Formula; Symmetry; Case; Functional; Result
ZrAuIn; P-62m, No. 189; (10-10)-oriented surface, film 18.7 angstroms in thickness; r2SCAN; "mean NN distance 2.791 Å; separation of the film's two opposite outermost atomic planes 16.94 Å; shortest interatomic distance d_min 2.694 Å"
IrRh2Al3; P4/mmm, No. 123; (110)-oriented surface, film 8.4 angstroms in thickness; r2SCAN; work function Φ 4.99 eV